| crystal | symmetry | system | method | remark | ΔE_sub [eV] |
|---|---|---|---|---|---|
| enargite-type Cu3PSe4 | - | Ag_Cu center (site 1 of 2), 1 out of 12 | LDA | doubtful: it includes the strain energy of another functional's geometry | 0.3 |
| GeSiC | I-4m2 | P_Si center, 1 out of 10 | SCAN+rVV10 | doubtful: it includes the strain energy of another functional's geometry | 1.1 |
| Ca5Al4 | C2/m | Si substituting for Al (next to 1 Al), 1 in 16 | PET-MAD-S 1.6 (machine-learned potential) | - | -0.9 |
| AsP3 | Cm | Sb_As center, 1 out of 12 | rVV10 | - | 0.3 |
| ordered Hg0.5Zn0.5S0.75Te0.25 | Pm | P_S center (site 3 of 6), 1 out of 12 | r2SCAN | doubtful | 1.0 |
| orthorhombic InS | Pnnm | W_In center, 1 out of 16 | PBEsol | - | 2.2 |
| AlMo | Fd-3m | Zn_Al center, 1 out of 16 | r2SCAN | - | 0.9 |
| Zn3SSeTe | Pm | Bi_Te center (site 1 of 2), 1 out of 4 | WC | doubtful: it includes the strain energy of another functional's geometry | 1.8 |
| HfCoFeSi2 | I-4m2 | Au_Co center, 1 out of 5 | r2SCAN | - | 1.6 |
| Hf3S3Se2Te | P3m1 | P substituting for Te, 1 in 4 | r²SCAN+D3(BJ) | - | 0.9 |
| alpha-PbO2-type SnO2 | - | Pd_Sn center, 1 out of 8 | WC | - | 4.0 |
| V2MgP2O10 | C2/m | Al_V center, 1 out of 6 | PBEsol | - | 0.0 |
| Cu2SrO3 | Pmmn | H_O center (6-fold site), 1 out of 24 | MACE-MPA-0 (machine-learned potential) | - | 2.4 |
| Ga2ZrMg | P4/mmm | Si_Ga center, 1 out of 16 | HSE06 | - | 0.5 |
| CuYSi | P4/nmm | Pb_Si center, 1 out of 8 | LDA | doubtful: it includes the strain energy of another functional's geometry | 0.8 |
| CdGeTeO6 | P312 | F_O center, 1 out of 18 | SevenNet-0 (machine-learned potential) | - | -0.6 |
| Pt3TaS4Se4 | P3m1 | I_S center (site 4 of 4), 1 out of 12 | MS1 | doubtful: it includes the strain energy of another functional's geometry | 0.5 |
| Sn3GaRh4La2 | C222 | Bi_Sn center (4-fold site), 1 out of 9 | optB88-vdW | doubtful: it includes the strain energy of another functional's geometry | 0.6 |
| Ti5Ta3C4 | Cm | Si substituting for C (next to 2 Ta and 4 Ti), 1 in 8 | r2SCAN | - | 3.5 |
| W3Ta2 | P4/mmm | vanadium-for-W substitution (site 3 of 4), 1 out of 24 | PET-OMAD-S (machine-learned potential) | - | 0.0 |
| ordered In0.6Al0.4P0.6Sb0.4 | Cm | Si_P center (site 3 of 3), 1 out of 9 | r2SCAN | - | 1.8 |
| spinel V2MgO4 | - | Ru_Mg center, 1 out of 4 | PBEsol | not the ground state; doubtful | 6.5 |
| ScTe | P6_3/mmc | Cd_Sc center, 1 out of 16 | HSE06 | - | 2.2 |
| MgHgTe2 | P3m1 | Ag substituting for Mg, 1 in 9 | PBEsol | - | 2.1 |